- a Ga vacancy near the interface of Si3N4 on the polar faces of Al0.25Ga0.75N, 5.8 Å into the Al0.25Ga0.75N from interface 1, the metal face, (0001), of Al0.25Ga0.75N against Si3N4, at a site bonded to 4 N: HSE06 (remark: one site in one model; the defect moves or rebonds away from this site; this method missed its lab check) isotropic N-14 hyperfine coupling constant of the atom with the largest spin density, charge state +4 27.7 MHz
- O vacancy with added N near the amorphous SiO2/amorphous InGaZnO4 interface, 5.6 Å into the a-SiO2 from interface 1: HSE06 (remark: one site in one model; the passivant doesn't stay bonded at the defect; this method missed its lab check) isotropic N-14 hyperfine coupling constant of the atom with the largest spin density, charge state +4 17.3 MHz
- a Ga vacancy near the interface of pseudomorphic Al0.5Ga0.5N on GaN(0001), 4.1 Å into the Al0.5Ga0.5N from interface 1, the Ga face, (0001), of GaN against Al0.5Ga0.5N, at a site bonded to 4 N: HSE06 (remark: one site in one model; the defect moves or rebonds away from this site; this method missed its lab check) isotropic N-14 hyperfine coupling constant of the atom with the largest spin density, charge state +2 54.1 MHz
- Al vacancy near the SiO2/Al0.25Ga0.75N interface, polar faces of Al0.25Ga0.75N, 1.4 Å inside Al0.25Ga0.75N from its N-polar (000-1) interface with SiO2 (interface 2), bonded to 4 N: HSE06 (remark: one site in one model; the defect moves or rebonds away from this site; this method missed its lab check) isotropic N-14 hyperfine coupling constant of the atom with the largest spin density, charge state 0 27.6 MHz
- N substituting for O, with H added, near the a-Al2O3/a-InGaZnO4 interface, 2.7 Å into the a-Al2O3 from interface 1: HSE06 (remark: one site in one model; the passivant doesn't stay bonded at the defect; its depth differs with its charge; this method missed its lab check) isotropic N-14 hyperfine coupling constant of the atom with the largest spin density, charge state +5 49.3 MHz
- Ga DB (N_3 back-bonds) with added H, Si3N4 on polar GaN, near-interface, interface 1 (Si3N4 on Ga-polar GaN(0001)), 0.6 Å into the GaN: HSE06 (remark: one site in one model; the passivant doesn't stay bonded at the defect; the defect moves or rebonds away from this site; this method missed its lab check) isotropic N-14 hyperfine coupling constant of the atom with the largest spin density, charge state -1 17.6 MHz
- Ga vacancy near the pseudomorphic Al0.25Ga0.75N/GaN(0001) interface, interface 1: Ga-polar GaN(0001) against Al0.25Ga0.75N, site 6.2 Å into GaN with 4 N neighbours: HSE06 (remark: one site in one model; this method missed its lab check) isotropic N-14 hyperfine coupling constant of the atom with the largest spin density, charge state -2 38.4 MHz
- interstitial C near the interface between nitrided SiO2 and the polar faces of 4H-SiC, 0.6 Å into the amorphous SiO2 from interface 2, the C face, (000-1), of 4H-SiC against nitrided SiO2, bonded to 1 N + 1 O + 1 Si at charge +2, bonded to 1 N + 1 O + 2 Si at charge -2: HSE06 (remark: one site in one model; its depth differs with its charge; this method missed its lab check) isotropic N-14 hyperfine coupling constant of the atom with the largest spin density, charge state +1 26.0 MHz
- N substituting for O near the a-HfO2/a-InGaZn4O7 interface, d = 2.8 Å from interface 2 into a-HfO2, first shell 3 Hf / 1 Zn: HSE06 (remark: one site in one model; this method missed its lab check) isotropic N-14 hyperfine coupling constant of the atom with the largest spin density, charge state +4 40.9 MHz
- N substituting for O near the a-Al2O3/a-InGa3Zn2O8 interface, a-Al2O3 side, 5.2 Å from interface 1, site with 4 Al nearest neighbors: HSE06 (remark: one site in one model; this method missed its lab check) isotropic N-14 hyperfine coupling constant of the atom with the largest spin density, charge state +3 18.8 MHz